| Formula | Symmetry | Method | Magnetic moment [μB per atom] |
|---|---|---|---|
| Fe3MgO4 | Pmn21 | r²SCAN+U | 0.0 |